| Crystal | Symmetry | System | Method | Remark | Result |
|---|---|---|---|---|---|
| clean Cu(100) surface | - | surface Cu atom (bonded to H and 8 Cu; level with the adsorbate-free surface's top heavy atom; one of 6 alike) beside the adsorbed product of the step H2 → H* + H* (H2 dissociates at a bond to H), surface coverage 0.99 nm⁻² | r2SCAN ΔSCF on r2SCAN+rVV10 geometries | the product may have lower forms | E<sub>B</sub>(Cu 2p3/2) (E<sub>F</sub> = 0, calibrated to one experimental line) 932.59 eV; ΔE<sub>B</sub>(Cu 2p3/2) relative to the substrate line -0.21 eV; ΔBE_initial(Cu 2p3/2) vs. substrate peak -0.43 eV; Cu 2p3/2 final-state shift vs. the substrate line 0.22 eV |
| Pb segregated to the coincidence interface between Mo(001) and TiN(001) | - | area per solute 0.79 nm², supercell with 8:9 surface cells, rotation angle 45°, in-plane strains in TiN of -0.7% and -0.7% | RPBE | not checked against measurements; an idealized interface, with no sites tried inside the TiN | minimum segregation energy over all sites, relative to a substitutional site in bulk Mo (negative if bound) -1.70 eV |
| Ta4N5 | I4/m | dissolved Ni, rich limits set by the pure elements or spontaneous vacancies, ignoring other compounds | RPBE on r2SCAN geometries | not checked against measurements | Q<sub>int</sub> (equilibrium, Ta-rich, from the most stable site) 5.95 eV; Q<sub>int</sub> (equilibrium, N-rich, from the most stable site) 5.66 eV |
| amorphous mixed oxide of indium, gallium and zinc in the atomic proportions 2:3:1 | - | In atom (bonded to 5 O; 3.95 Å from the defect) at interstitial H (charge +1; as a hydroxyl; nearest metals Ga at 2.4 Å, Ga at 2.6 Å, In at 2.7 Å, Ga at 2.8 Å and Ga at 3.0 Å) | r2SCAN meta-GGA | such values missed their lab check, which had only other elements; a learned potential made the glass | ¹¹⁵In NQCC (C_Q) 163 MHz; asymmetry parameter of the nuclear quadrupole interaction 0.79 |
| bare Au(111) surface | - | ordered monolayer of the phosphonic acid C6H2F5O3P (R-PO(OH)2 → RPO3H* + ½ H2, R = pentafluorophenyl), molecules packed at 3.92 per nm², 2 to a cell | optB88-vdW on rev-vdW-DF2 geometries | this kind of calculation missed its lab check; such changes were mostly too negative; noisy by about 0.05 eV; without the herringbone reconstruction | overlayer-induced change in work function ΔW 0.63 eV |
| Cu<sub>2</sub>O | Pn-3m, cubic | N incorporated on the O sublattice, total magnetic moment 2 μB for q = +1 and 1 μB for q = 0 | HSE06 hybrid DFT | such values missed their lab check | photoluminescence linewidth at 0 K for recombination of a conduction-band electron with the defect in charge state +1 0.12 eV |
| surface reaction SiH<sub>3</sub>CH<sub>3</sub>_ad → SiH<sub>2</sub>CH<sub>3</sub>_ad + H_ad on Si-terminated MoSi<sub>2</sub>(112) (tetragonal phase) in the presence of 8.1 coadsorbed Cl per nm² | - | in-plane cell area 1.24 nm² | harmonic transition-state theory on RPBE//rev-vdW-DF2 | the surface itself rearranges; the layer has a lower arrangement that the search missed; the layer rearranges into a higher form than its reference, and a lower one may exist; may include a further rebuilding of the surface; the reactant is unbound in this method, so this means little | 200 °C forward rate constant, log10(k/s⁻¹) -12.7; 300 °C forward rate constant, log10(k/s⁻¹) -8.4; 400 °C forward rate constant, log10(k/s⁻¹) -5.3 |
| m-O<sub>2</sub>Zr | - | complex formed by F incorporated on the O sublattice and C incorporated on the O sublattice, charge 0, spin 1/2, on the O site with 4 Zr at a mean 2.21 Å and the O site with 3 Zr at a mean 2.09 Å, about C1 symmetry, nucleus: Zr with 6 O at 2.08 to 2.26 Å and 1 C at 2.27 Å, 2.27 Å from the atom with the most spin | HSE06 hybrid DFT | this charge is never the stable one; the isotropic part lacks core polarization | ⁹¹Zr dipolar hyperfine term T (A∥ = a<sub>iso</sub> + 2T) -7.75 MHz |
| free-standing 4-cation-layer (0001) slab of hexagonal P-3m1 La<sub>2</sub>O<sub>3</sub> | - | indexed with a = 3.9 Å, b = 3.9 Å, c = 6.1 Å, (2×2) slab, each surface with 3 adsorbed HF per 53 Å² | r2SCAN on r2SCAN+rVV10 geometries | not checked against measurements; the film left that phase as it relaxed, and what it became depends on the search; the phase may yet survive in DFT | surface excess energy per unit area relative to the parent crystal and gaseous HF at 0 K, averaged over both sides -1.222 J/m²; energy referenced to the hexagonal bulk (P-3m1) and free HF at 0 K -509.6 meV per cation; mean HF uptake energy per molecule, relative to the adsorbate-free film (negative if downhill) -2.239 eV |
| H<sub>2</sub>PO<sub>4</sub>⁻-induced Si–O scission of Si(NH<sub>2</sub>)<sub>3</sub>-OSiH<sub>3</sub> (SiON cluster model) in water | - | explicit solvation by 3 further H2O, 1 mol dm⁻³ etchant, by an associative mechanism | LC-ωPBE-D3(BJ)/SMD//B3LYP-D4 | this method missed its lab check | Gibbs energy of the Si–O bond-forming transition state TS4 referenced to infinitely separated reactants at 25 °C 16.4 kJ/mol; ΔG(separated reactants → adduct Int4) at 25 °C -86.9 kJ/mol; ΔG(TS5) vs. separated reactants (H transfer, 25 °C) -17.5 kJ/mol; free-energy difference at 25 °C (fifth intermediate, an adduct, minus separated reactants) -39.6 kJ/mol; Gibbs energy of the sixth transition state relative to the separated reactants (Si-O breaks and H transfer, 25 °C) 13.0 kJ/mol; Gibbs energy ΔG of the post-reactive complex relative to the reactants at infinite separation (25 °C) -49.0 kJ/mol |
| transition state for the gas-phase addition reaction CrO<sub>2</sub>Cl<sub>2</sub> + NH<sub>3</sub> → Cr(NH<sub>2</sub>O)(OH)Cl<sub>2</sub> | - | reaction path with spin multiplicity 3, step 2 of 2 | ωB97X-D3(BJ) | - | interatomic distance R(H-N) for the bond cleaved during the reaction 1.24 angstrom; H–N Mayer BO (bond cleaved in the reaction) 0.56; r(H–O) for the bond made in the reaction 1.27 angstrom; Mayer bond index of the H-O bond that the reaction creates 0.42; r(N–O) for the bond made in the reaction 1.40 angstrom; Mayer bond index of the N-O bond that the reaction creates 0.99 |
| tetragonal (P42/nmc) HfO2 with La on 12.5% of the cation sites and F on 6.25% of the anion sites | - | stress-free, one quasi-random Hf28La4O60F4 cell | DFT-LDA | the same calculation in r2SCAN+rVV10 missed its lab check; the tetragonal cell is distorted, and is tetragonal only on average | mean strain-clamped static permittivity, electronic plus ionic 28.2; smallest principal component of the clamped static dielectric tensor 23.7; ε<sub>2</sub>^S (static, ε<sub>1</sub>^S ≤ ε<sub>2</sub>^S ≤ ε<sub>3</sub>^S, principal values) 27.2; largest principal low-frequency dielectric constant, clamped (fixed strain) 33.6 |
| bare (101)-oriented anatase TiO<sub>2</sub> substrate | - | ordered monolayer of the phosphonic acid C6H6F9O3P (R-PO(OH)2 → RPO3H* + H*, R = 1H,1H,2H,2H-perfluorohexyl, H* on a surface anion), molecules packed at 3.45 per nm², 2 to a cell | optB88-vdW on rev-vdW-DF2 geometries | this kind of calculation missed its lab check; such changes were mostly too negative | work function change upon coating (vacuum level shift, no band bending) 0.46 eV |
| SnO<sub>2</sub> glass | - | one Ar atom | r2SCAN on r2SCAN+rVV10 geometries | not checked against measurements; a learned potential made the glass; in some cells a lower path may be missing, or what the saddle joins is unconfirmed, or the top is approximate, as no saddle converged | activation energy for permeation, from the gas phase to the top of the easiest path through the glass (median of 5 cells) 5.33 eV; energy barrier for diffusion along the easiest path through the glass (highest point minus lowest-energy site, median of 5 supercells) 3.21 eV |
| monoclinic HfO<sub>2</sub> | - | complex formed by a Li interstitial and In incorporated on the Hf sublattice, charge +1, spin 1/2, about C1 symmetry, nucleus: O with 2 Hf at 2.06 to 2.13 Å, 1 Li at 2.13 Å and 1 In at 2.15 Å, 4.95 Å from the atom with the most spin | HSE06 hybrid DFT | the sign means little, as η is near 1 | ¹⁷O quadrupole coupling constant -2.33 MHz; nuclear quadrupole coupling asymmetry η 0.98 |
| amorphous SiO<sub>2</sub> surface model (OH coverage = 4.1 nm⁻²) | - | band of the bend of OH bonded to Si (the lower in wavenumber of 2 such; 2 modes per cell) at the reacting site after the step O-H* + SiMe3(NEt2) → O-SiMe2(NEt2)* + CH4, in-plane cell area of 1.5 nm² | r2SCAN+rVV10 | one small patch, and a learned potential made the glass; the product may have lower forms | contribution of the assigned motion to the band 50 % |